Calculated properties

When Li substituting for Mg in MgPd3O6 [Cmmm] (1 in 4) is calculated with HSE06 (remark: doubtful), the theoretical largest energy gap near the Fermi level is 1.498 eV, the net spin magnetization integrated over the cell is 0.000 μ_B and the largest local spin magnetic moment μ_spin is 0.000 μ_B.

When Pt3Ag2 (110) [I4/mmm, tetragonal] (3.9 Å film) is calculated with TASK, the work function Φ is 4.83 eV.

We ran r²SCAN on Sb substituting for Te in Hg3STe2 [C2] (1 in 8) and found that its lattice parameter along the a axis is 7.819 Å, its lattice parameter b is 4.586 Å, its c-axis lattice parameter is 10.13 Å, its doped-site bond distance d_avg, averaged over the 2 nearest neighbours is 2.691 Å and its volume change per atom is -1.942 %.

When MgTi4O8 (001) [F-43m, cubic] (12.6 Å film) is calculated with BEEF-vdW (remark: doubtful: the k-mesh, or the interpolation on it, may be too coarse), the work function Φ is 3.65 eV.

When NbFe2Te3 [P21/m] is calculated with rVV10, the formation enthalpy is -0.18 eV per atom.

When K2VBr6 [Fm-3m, cubic] is calculated with r²SCAN+SOC, the magnetization M is 0.11 μB per atom.

When MoWSb3 [Cm, monoclinic] is calculated with r²SCAN, the N(E) within ~0.4 eV of EF is 0.443 states/eV per atom and the formation energy referenced to the C2/m phases of Mo2Sb3 and W2Sb3 is 2.102 meV per atom.

When the neutral Ga vacancy in GaAl3P2As2 [R3m, rhombohedral] (32-atom cell) is calculated with r²SCAN (remark: doubtful: the moment doesn't fit the electron count, so bands are partly filled on this k-mesh), the net spin magnetization integrated over the cell is 1.222 μ_B and the largest local spin magnetic moment μ_spin is 0.379 μ_B.